Computed values

## trigonal CuNa2Br3 (P-3m1, no. 164)
DFT-PBEsol results
calculated direct band gap: 1.375 eV